compound  case  theory  remark  result
H_i near the a-La$_2$O$_3$/a-SiO$_2$ interface  1.8 Å inside a-La$_2$O$_3$ from interface 2, coordinated by 1 O (q = +1) or 3 La (q = -1), E$_F$ = E$_V$ of a-La$_2$O$_3$, H$_2$ molecule reference  r²SCAN  one site in one model; not checked against measurements  formation energy (charge -1) 2.20 eV
oxygen vacancy in amorphous Ga–Zn–O (Ga:Zn = 1:1)  O site with 1 Ga + 2 Zn neighbours, averaged over 3 sites, E$_F$ = CBM, ½O$_2$ reference  HSE06  a learned potential made the glass; not checked against measurements  formation energy (charge +2) 4.52 eV
Ni(CH$_2$CHCH$_2$) adsorbed on Ni-precovered (15.6 nm⁻²) Si-terminated NiSi$_2$(111)  simulation cell of 1.15 nm² in the surface plane  rev-vdW-DF2  this method missed its lab check on clean surfaces  formation energy (against Ni(s), CH4(g) and H2(g)) 2.42 eV; change in adsorption energy from the clean surface (positive if weaker) 0.78 eV
H interstitial near where Si$_3$N$_4$ meets the (1$\bar{1}$00) face of GaN  2.2 Å into the GaN from interface 2, bonded to 1 N at charge +1, bonded to 3 Ga at charge -1, Fermi level at the VBM of GaN, against H2 molecules  HSE06  one site in one model; its rebonding leaves an atom further out short of a bond; the defect moves or rebonds away from this site; the H stays a proton, with its electrons on the stack's own atoms; not checked against measurements  formation energy (charge 0) 1.99 eV